DFT results

At the revPBE level, pyrochlore-type La2Zr2O7 (remark: doubtful) shows a hole mass (harmonic mean over directions) of 0.819 m_e.

At the r2SCAN level, GeSn3O8 (P2/m, monoclinic) shows a computed band gap of 1.76 eV.

At the LDA level, the (110) surface plane of CoAgAl2 (P4/mmm, tetragonal) (d_slab = 8.0 Å) (remark: doubtful: it includes the strain energy of another functional's geometry) shows a surface energy of 1.70 J/m².

According to PET-OMat-S (machine-learned potential), the (11-20) surface plane of NaYAsBr (R3m, rhombohedral) (d_slab = 16.5 Å) has a surface energy of 0.60 J/m².